Crystal; Space group; Case; Theory; Density of states within about 0.4 eV of the Fermi level [states/eV per atom]
full-Heusler HfNi2Sn; Fm-3m; Sc substituting for Hf, 1 in 8; DFT (PBEsol); 0.543
SrMg₂Au; Cmcm, orthorhombic; K-for-Sr substitution, sublattice concentration 1/8; HSE06 hybrid DFT; 0.462